Calculated properties

Compound, Functional, Remark, Height of the As atom above the outermost atomic plane (q = 0) [angstrom], Q_B(As) at q = 0 [e], net spin polarization N_↑ − N_↓ in the -1 charge state [μB], Nearest-neighbor As–S distance in charge state -1 [angstrom], Height of the As atom above the outermost atomic plane (q = -1) [angstrom], Q_B(As) at q = -1 [e]
As adsorbed on free-standing single-layer 2H-WS2, HSE06, "such sites, shapes and spins missed their lab check", 3.59, 0.01, 0.0, 2.10, 2.12, -0.06